DFT results

vanadium(IV) selenide (P6$_3$/mmc), at the lattice parameters of VS$_2$ by r2SCAN+D3(BJ) → net magnetic moment μ 0.31 μB per atom
Al4 Se3 Sr2 Te5 (P1) by DFT-PBEsol → mean clamped-ion dielectric constant 7.050, static refractive index n(0) averaged over directions 2.655
zinc-blende BeSe (F-43m), +1.6% biaxial strain in the (110) plane by DFT-HSE06 → theoretical E$_{gap}$ 3.45 eV [lab value: unstrained BeSe (F-43m): band gap = 4.0 eV]
InAl$_3$O$_6$ (indium aluminum oxide) (R$\bar{3}$) by DFT-PBEsol → directionally averaged hole effective mass (harmonic mean) 1.963 m_e, Voigt–Reuss–Hill shear modulus 106.7 GPa, Hill Young's modulus E$_H$ 267.8 GPa, elastic constant C$_{11}$ 403.1 GPa, elastic constant C$_{12}$ 134.9 GPa
MoVTe$_4$ (molybdenum vanadium telluride) (P$\bar{6}$m2), -1.5% strain applied along the [1$\bar{1}$00] axis by r2SCAN+rVV10 → cell length a 3.536 Å, c-axis length 14.10 Å, mass per unit volume 7.078 g cm⁻³, nearest-neighbor distance averaged over all atoms 2.700 Å, d$_{min}$(Te–first shell) 2.686 Å, largest Te–ligand distance in the first coordination shell 2.727 Å
intermetallic Fe$_4$Co$_5$ (I4/mmm) by HISS (remark: doubtful: the cell isn't fully relaxed) → net magnetic moment μ 2.47 μB per atom
Na3TiCo2O6 (C2/m) by LDA+U → net magnetic moment μ 0.58 μB per atom
VSi (vanadium silicide) (P2$_1$3) by PET-OMAD-S (machine-learned potential) → ΔE$_f$ -0.52 eV atom⁻¹